- interstitial H in amorphous Sn-Zn oxide (Sn:Zn = 1:1), 155-atom sample no. 5: HISS (remark: a learned potential made the glass; the activation energy is too high, to judge by measurements on In-Ga-Zn oxides) long-range migration enthalpy E<sub>m</sub> from the ground-state site, q = +1 1.35 eV
- hydrogen interstitial (H_i) in amorphous In-Hf oxide with In:Hf = 5:1, structure 1, 155 atoms per cell: DFT-r2SCAN (remark: a learned potential made the glass; the activation energy is too high, to judge by measurements on In-Ga-Zn oxides) long-range migration enthalpy E<sub>m</sub> from the ground-state site, q = +1 1.37 eV
- hydrogen interstitial (H_i) in amorphous In-W oxide with In:W = 5:1, structure 2, 165 atoms per cell: HSE06 (relaxed in HSE06) (remark: a learned potential made the glass; the activation energy is too high, to judge by measurements on In-Ga-Zn oxides) long-range migration enthalpy E<sub>m</sub> from the ground-state site, q = +1 1.72 eV
- hydrogen interstitial (H_i) in amorphous In-Si oxide with In:Si = 14:1, structure 6, 152 atoms per cell: HISS (remark: a learned potential made the glass; the activation energy is too high, to judge by measurements on In-Ga-Zn oxides) long-range migration enthalpy E<sub>m</sub> from the ground-state site, q = +1 1.64 eV
- hydrogen interstitial (H_i) in amorphous In-Ge oxide with In:Ge = 5:1, structure 5, 155 atoms per cell: DD-PBE0 (remark: a learned potential made the glass; the activation energy is too high, to judge by measurements on In-Ga-Zn oxides) long-range migration enthalpy E<sub>m</sub> from the ground-state site, q = +1 1.15 eV
- interstitial H in amorphous In2O3 (in cells of 150 atoms), structure 5, 150 atoms per cell: DFT-r2SCAN (remark: a learned potential made the glass; the activation energy is too high, to judge by measurements on In-Ga-Zn oxides) long-range migration enthalpy E<sub>m</sub> from the ground-state site, q = +1 1.25 eV